crystal  symmetry  system  theory  result
Cu$_2$GeTe$_2$S  Cmc2$_1$, #36  temperature: 300  Boltzmann equation in the hybrid HSE06  orientationally averaged κ$_{ph}$ at T = 300 K from the BTE with HSE06 force constants 4.03 W m⁻¹ K⁻¹; lattice contribution to the thermal conductivity at 300 K, minimized over direction (Boltzmann equation, HSE06 hybrid functional) 3.67 W m⁻¹ K⁻¹; anisotropy factor κ$_{lat}$(max)/κ$_{lat}$(min) at T = 300 K from the BTE with the HSE06 hybrid functional 1.21; average phonon linewidth-to-frequency ratio at 300 K from the Boltzmann transport equation with HSE06 2.33 %; relative coherence contribution to the lattice thermal conductivity at 300 K (BTE, HSE06) 2.33 %
Na$_6$MgO$_4$  P6$_3$mc, #186  -  HSE06 hybrid DFT  calculated smallest direct gap 3.80 eV
Tl$_2$S$_5$ (thallium pentasulfide)  P2$_1$2$_1$2$_1$, #19  -  r2SCAN meta-GGA  electronic dielectric permittivity ε$_{el}$ (r2SCAN meta-GGA) 6.73
TbNi2Si2  I4/mmm  (112) surface, no spin  r2SCAN meta-GGA  γ$_{surf}$ 1.82 J/m²
Sr$_2$Nb$_2$O$_7$ (strontium pyroniobate)  Cmcm, #63  -  r2SCANh  formation energy -3.21 eV per atom
Sr$_2$Zn$_5$Si$_3$  P4mm, #99  -  r2SCAN meta-GGA  density 5.10 g/cc; decomposition energy (negative if stable) 4 meV/atom; cohesive energy (E$_{coh}$) 2.85 eV per atom; density of states at the Fermi level 0.25 per eV per atom
Co21In2B6  Fm-3m  -  r2SCAN meta-GGA  magnetic moment 1.00 μ_B/atom
Sc$_2$TiO$_5$  Pnma, #62  -  r2SCAN meta-GGA  ion-clamped dielectric constant 5.91; wavenumber of the lowest optical phonon at the Γ point 106 cm-1; frequency of the highest optical mode at the Γ point (LO–TO splitting included) 740 cm-1